formula & space group & system & method & remark & result \\
\hline
amorphous In-Zn-O with In:Zn = 2:1 & - & O atom (bonded to 3 In and 1 Zn; 2.84 Å from the defect) at interstitial H (charge -1; as H on metal; nearest metals In at 1.9 Å, In at 2.0 Å, Zn at 2.9 Å, In at 3.1 Å and In at 3.1 Å) & DFT (r2SCAN) & not checked against measurements; a learned potential made the glass; usually not the lowest form at this charge; without the cell's charged background, about 0.2 eV higher per unit of positive charge; with the core hole its sign may differ & O 1s binding energy shift without final-state effects, relative to the O average in the defect-free film 0.21 eV; initial-state ΔBE(O 1s) vs. the same atom without the defect 0.13 eV \\
bare Pd(111) & - & ordered monolayer of the phosphonic acid C8H19O3P (R-PO(OH)2 → RPO3H* + ½ H2, R = octyl), 4.36 molecules per nm², 2 per cell & r2SCAN+rVV10 on rev-vdW-DF2 geometries & not checked against measurements; r2SCAN+rVV10's magnetism here may be an artefact & ΔE_rxn per molecule (vs uncoated surface + gas, negative if favourable) -1.79 eV; substrate workfunction (WF) before SAM deposition 5.34 eV \\
amorphous ZrF4 & - & ligand transfer F* + AlCl(CH3)2 → Cl* + AlF(CH3)2, which hands Cl to a top Zr atom (originally bonded to 6 F), 1.39 nm² cell & rev-vdW-DF2//r2SCAN+rVV10 & r2SCAN+rVV10 missed its lab check on barriers; a higher saddle may lie on the way; a lower path may exist; one site of one small amorphous model & ΔE‡ relative to the adsorbed state 0.42 eV; energy of the transition state relative to the isolated reactants -0.86 eV; reverse activation barrier relative to the adsorbed products 0.36 eV \\
Ge₄SSe₃ & P-1 & Bi at the Se position (Bi_Se), ordered compound, not a random alloy, Wyckoff site 2i, 3 × Ge at d_avg = 2.57 Å & DD-RSH-CAM & a charge may not be stable; this method missed its lab check & highest stable charge state 1 e; lowest stable charge state q -1 e \\
RuH₂ on the Al/Ru-terminated (110) surface of RuAl & - & - & RPBE//rev-vdW-DF2 & the same calculation in rev-vdW-DF2 missed its lab check; some starts fell apart, so it may be short-lived & formation energy from bulk Ru and gaseous H₂ 0.95 eV \\
an O vacancy with added F near the interface of monoclinic HfO2(001) on amorphous SiO2 & - & 0.6 Å into the amorphous SiO2 from interface 1 & hybrid DFT (HSE06) & one site in one model; includes a wider rearrangement of the stack; its depth differs with its charge; not checked against measurements & binding energy (positive if bound) relative to interstitial F 4.7 Å into the amorphous SiO2 (Fermi level at the CBM of monoclinic HfO2) 0.61 eV \\
diamond (C) & - & native C interstitial (Cᵢ), charge -2, Cs symmetry, local vibrational mode: the highest of 3 found about its light atoms, mainly a stretch of C-C & PBEsol at r2SCAN's lattice & the structure may be metastable in r2SCAN & harmonic frequency ω 1855 cm^-1 \\
the reaction Ni(iPr-amd)2* → Ni(iPr-amd)* + iPr-amd* on Al/Ni-terminated NiAl(110) & - & iPr-amd: N,N'-diisopropylacetamidinate & harmonic transition-state theory on optB88-vdW//rev-vdW-DF2 & the same calculation in rev-vdW-DF2 missed its lab check on barriers & base-10 logarithm of the forward reaction rate constant in s⁻¹ at 200 °C 11.0; base-10 logarithm of the forward reaction rate constant in s⁻¹ at 300 °C 11.3; base-10 logarithm of the forward reaction rate constant in s⁻¹ at 400 °C 11.6; log10 kb (s⁻¹ per site, unit coverages) at 300 °C -1.8 \\